Calculated properties

We ran r²SCAN+rVV10 on Hg₈Cd₃PtTe₈S₄ (Cm) and found that its shear modulus G is 13 GPa and its Young's modulus is 36 GPa.
When AgIn3P2Te2 (P-4m2) is calculated with r²SCAN+rVV10, the shear modulus G is 20 GPa and the Young's modulus is 54 GPa.
We ran DFT (r2SCAN) on Sc₂Se₃ (Fddd) and found that its mass density is 4.48 g cm⁻³, its decomposition energy ΔEd (compound minus competing phases) is -100 meV per atom and its cohesive energy is 5.10 eV atom⁻¹. Experiment gives it a density of 4.55 g/cm³ (Sc2S3 type, orthorhombic, 298 K) and a cohesive energy of 4.91 eV per atom (heats of formation).
When the AgBiS₂(101̄4) surface (R3̄m) is calculated with the study of adsorption in HSE06+D4 (starting from r²SCAN+D4's structures), the HSE06-D4 adsorption energy of CO is -0.29 eV.